Computed values

Within PET-OMAD-S+D3(BJ) (machine-learned potential), wurtzite indium antimonide (+1.5% shear, axes [1-100] and [11-20]) is found to have an E_strained − E_unstrained of 0.321 meV per atom and a τ_shear of 0.228 GPa.
MgZn5S4Te2 (P3m1, trigonal) was studied in GLLB-SC, where its hole effective mass (harmonic mean over directions) equals 0.437 mₑ.
In2Ga5AlN8 (Cm, monoclinic) (biaxially strained by +4.5% in the (100) plane) was studied in PBEsol, where its mean atomic volume equals 13 Å3/atom.
Within PBE, titanium monosilicide (Cmmm, orthorhombic) (-3.6% uniaxial deformation along [001], cell otherwise fixed) (remark: without LO-TO splitting) is found to have a maximum zone-center phonon frequency (no LO-TO splitting) of 390 cm⁻¹.
Within LDA, TiAl3O6 (R3, rhombohedral) is found to have a density of states within about 0.2 eV of the Fermi energy of 0.555 states/eV per atom, a degree of spin polarisation around EF of 99.99 % and a highest spin moment of any atom of 0.759 μ_B.
Within revPBE, In3Na5O4 (Pmm2) (-0.5% uniaxial strain along [010]) is found to have an E_strained − E_unstrained of 0.054 meV per atom and a σ (uniaxial, tension positive) of -0.189 GPa.
hafnium silicate (P-4m2, tetragonal) was studied in PBE, where its computed direct band gap equals 2.415 eV.
Within r2SCAN, AuCu (Pmmn) is found to have a density of states within about 0.2 eV of the Fermi energy of 0.254 states/eV per atom and a Fermi-surface average of vF of 11.15 10⁵ m/s.
Within LDA, NaTaN2 (R-3m, rhombohedral) (ε_biax = +4.5% in the (0001) plane, all other strains zero) is found to have an E_strained − E_unstrained of 70.51 meV per atom and a mean biaxial stress (tension positive) of 19.89 GPa.
Within GFN1-xTB (tight binding), ordered InP0.5As0.5 (P3m1, trigonal) (biaxially strained by +1% in the (0001) plane) is found to have an E_strained − E_unstrained of 1.688 meV per atom and a mean biaxial stress (tension positive) of 0.965 GPa.
PtNi3Al4 (R3, rhombohedral) was studied in PBE (remark: doubtful: it includes the strain energy of another functional's geometry), where its formation energy from the elements equals -0.7 eV atom⁻¹.
AgInAsCl (I212121) (+1% biaxial strain in the (001) plane) was studied in optB88-vdW, where its E_strained − E_unstrained equals 0.599 meV per atom and its mean biaxial stress (tension positive) equals 0.333 GPa.
double perovskite Cs2AgAsCl6 (Fm-3m, cubic) (+2.4% uniaxial deformation along [001], cell otherwise fixed) was studied in PET-MAD-S 1.6 (machine-learned potential), where its E_strained − E_unstrained equals 2.220 meV per atom and its σ (uniaxial, tension positive) equals 0.988 GPa.
Within PBEsol, AuCu3Ge4 (P2/m, monoclinic) (ε_[100] = +3%, uniaxial) is found to have a mean atomic volume of 16 Å3/atom.
Within PET-OMat-S (machine-learned potential), indium suboxide (Pn-3m, cubic) is found to have a lowest ω_opt(Γ) (< 0 if imaginary) of -85.77 cm⁻¹.
WTiO4 (Imm2, orthorhombic) (ε_biax = +3.6% in the (001) plane, all other strains zero) was studied in PBEsol (remark: doubtful), where its E_strained − E_unstrained equals 43.25 meV per atom.
Within PBE, InGaNAs (R3m) is found to have a formation energy from the elements of -0.1 eV atom⁻¹.
InGa2N3 (I-4m2) (+2% biaxial strain in the (001) plane, other dimensions held) was studied in PBEsol, where its mean nearest-neighbour distance equals 2.018 angstrom, its shortest center-to-vertex distance in the N coordination polyhedron equals 1.988 angstrom and its longest center-to-vertex distance in the N coordination polyhedron equals 2.158 angstrom.
Within HSE06, a two-dimensional crystal of BiSbTe3 (remark: doubtful) is found to have a VBM depth below vacuum of 5.3 eV.
YLuV2O8 (I-4m2, tetragonal) (biaxially strained by +1% in the (001) plane) was studied in PBE, where its ε⊥ (normal to the (001) plane) equals -0.548 %.
Within PBEsol, AlTaO4 (Pbcn) is found to have a lowest ω_opt(Γ) (< 0 if imaginary) of 87.16 cm⁻¹.
In2AsSb (P-4m2) was studied in r2SCAN+D3(BJ), where its mean atomic volume equals 31 Å3/atom.
Within PBE, YSc2N3 (C2/m) (+1% biaxial strain in the (100) plane) is found to have an E_strained − E_unstrained of 2.981 meV per atom and a mean biaxial stress (tension positive) of 4.053 GPa.
VCr3C4 (Pmmm, orthorhombic) was studied in PBEsol, where its density of states within about 0.2 eV of the Fermi energy equals 0.937 states/eV per atom, its degree of spin polarisation around EF equals 33.95 % and its highest spin moment of any atom equals 1.034 μ_B.
AlAgTe2 (P-421m, tetragonal) was studied in PET-OMat-S (machine-learned potential), where its formation energy from the elements equals -0.2 eV atom⁻¹.
Within PBE, NaLaZr2O6 (Imm2, orthorhombic) is found to have a ρ of 5.311 g/cm³, a mean nearest-neighbour distance of 2.159 angstrom, an a of 5.850 angstrom, a length of lattice vector b of 8.147 angstrom, a unit cell dimension c of 5.777 angstrom and a minimum pair distance r_min around Zr sites of 2.088 angstrom.
Within PBEsol, ordered AlAs0.5Sb0.5 (P-4m2, tetragonal) is found to have a conduction-band effective mass of 0.13 mₑ.
CdFe4O7 (C2/c) was studied in PBE+U, where its formation energy from the elements equals -1.6 eV atom⁻¹.
ordered Sn0.5Si0.5O2 (Cmmm, orthorhombic) (+6.75% shear, axes [001] and [010]) was studied in LDA, where its conduction-band effective mass equals 0.29 mₑ.
Within GFN1-xTB (tight binding), Al3PAs2 (P3m1) is found to have an elastic stiffness constant C44 of 26.37 GPa, a VRH Poisson's ratio of 0.303, an empirical Vickers hardness estimate of 4.687 GPa, a polycrystalline longitudinal sound velocity of 5.708 km/s, a vt (polycrystal) of 3.036 km/s and a ΘD (elastic) of 363.2 K.
Bi3Sb (Pm, monoclinic) (ε_[001] = +2.25%, uniaxial) was studied in PBEsol, where its longest center-to-vertex distance in the Sb coordination polyhedron equals 3.012 angstrom and its average lateral strain equals -0.362 %.
Within HSE06@PBE, AgAl5Se8 (F-43m, cubic) (biaxially strained by -4.5% in the (001) plane) is found to have a computed direct band gap of 1.964 eV.